Simulation summary

At the LDA level, a neutral missing P atom (site 5 of 7) in ordered Ga₀.₇₅Al₀.₂₅P₀.₈₇₅Sb₀.₁₂₅ (P1) (supercell size: 32 atoms) (remark: doubtful) shows a total magnetic moment per cell of 0.411 μB and a largest on-site spin moment of 0.138 μB.
At the HISS level, a sheet of Ta2W2MoS10 shows an electron affinity (EA) of 5.69 eV.
At the PBEsol level, O replacing C (site 1 of 2) in Ti₅V₂C₃ (R3̄m) (1/12 substitution) (remark: doubtful: the cells may differ in a second way, such as a distortion that only some of them made, so their differences needn't come from the stated change) shows a substitutional energy of -4.28 eV.
At the MACE-MPA-0 (machine-learned potential) level, PdInPb (Ima2) shows an enthalpy of formation of -0.30 eV per atom.
At the r2SCAN level, the (0 0 1) surface of FrSnTe₃ (P1̄) (slab thickness = 7.1 Å) shows an ionization energy of 3.62 eV.
At the PBEsol level, Au replacing Nb in Nb₂AlC MAX phase (1/16 substitution) shows a density of states N(E) averaged over approximately E_F ± 0.4 eV of 0.387 states/eV per atom.
According to BEEF-vdW, MnFe₃ (I4/mmm) (remark: doubtful) has a calculated band gap of 0.00 eV.
According to HISS, the (1 0 0) surface of MgZn₅O₆ (C2/m) (slab thickness = 12.8 Å) has an ionization energy of 6.28 eV.
According to vdW-DF2, the (0 0 1) surface of Sc₅Bi₄Se (I4/mmm) (slab thickness = 14.6 Å) has a calculated band gap of 0.00 eV.
At the r2SCAN+SOC level, ScRu₂Ga₂ (P4/mbm) (remark: doubtful: it includes the strain energy of another functional's geometry) shows an enthalpy of formation of -0.54 eV per atom.
At the r2SCAN+D3(BJ) level, a neutral missing Na atom in KNaPdS₂ (Cmc2₁) (supercell size: 50 atoms) shows a total magnetic moment per cell of 0.979 μB and a largest on-site spin moment of 0.074 μB.
According to LDA, the (1 0 0) surface of Ba₄AsBr₅ (Immm) (slab thickness = 4.9 Å) (remark: doubtful: it includes the strain energy of another functional's geometry) has a specific surface energy of 0.43 J m⁻².